DFT results

When NaRuH2Cl8 [C2/m] is calculated with r²SCAN+rVV10, the VB1–VB2 splitting in the spin channel of the VBM is 0.06 eV.
When NbCo4Zn [F-43m, no. 216] is calculated with r2SCAN, the d_NN(Co–Co) is 2.35 Å, the minimum niobium–cobalt bond distance d_min is 2.76 Å and the minimum cobalt–zinc bond distance d_min is 2.77 Å.
When Ti4MoCo [Cmmm, no. 65] is calculated with r2SCAN, the shear modulus is 60.0 GPa, the modulus of elasticity is 157 GPa, the Poisson's ratio σ is 0.31, the density is 6.14 g/cm3, the bulk modulus −V(∂P/∂V) is 134 GPa and the universal anisotropy index A^U is 0.20.
We ran r²SCAN+U+rVV10 on CoSiC4O4F3 [Cmce, no. 64] and found that its total magnetic moment per atom is 0.00 Bohr magnetons per atom.